* AlRh₂La₂ (Immm, No. 71): r²SCAN NN Rh–Al separation 2.58 angstrom, NN La–Rh separation 3.04 angstrom
* MnNa₂GeBr₆ (R3, No. 146): r²SCAN+U+rVV10 NN Mn–Br separation 2.64 angstrom, NN Ge–Br separation 2.73 angstrom, NN Na–Br separation 2.86 angstrom